{"compound": "Al13Os4", "space_group": "P-1", "system": "Cd_Al defect (site 7 of 7), 1 out of 26", "method": "r²SCAN+rVV10", "near-Fermi-level density of states (DOS, window half-width ≈ 0.4 eV) [states/eV per atom]": 0.274}
{"compound": "B33 ZrNi", "system": "Mn_Ni defect, Mn doping level: 12.5%", "method": "DFT-PBEsol", "near-Fermi-level density of states (DOS, window half-width ≈ 0.4 eV) [states/eV per atom]": 0.846}